{"formula": "perovskite SrZrO3 with 1 Ga for Zr and 1 F for O in 8 formula units", "case": "lowest arrangement found, stress-free, space group P1, pseudocubic axes a ≤ b ≤ c", "xc": "PBEsol", "remark": "not checked against measurements; includes local shifts around the defects", "mean polar displacement of Zr along a [Å]": 0.001, "mean polar displacement of Zr along b [Å]": 0.006, "mean polar displacement of Zr along c [Å]": 0.023}
{"formula": "BaZrO3 (perovskite, 8 f.u. cell, 1 Na in place of Ba, 1 F in place of O)", "case": "lowest-total-energy arrangement found, relaxed lattice and positions, Amm2, c ≥ b ≥ a in pseudocubic axes", "xc": "r2SCAN+rVV10", "remark": "not checked against measurements; includes local shifts around the defects", "mean polar displacement of Zr along a [Å]": 0.005, "mean polar displacement of Zr along b [Å]": 0.005, "mean polar displacement of Zr along c [Å]": 0.000, "ionic polarization from formal charges [μC/cm²]": 0.5}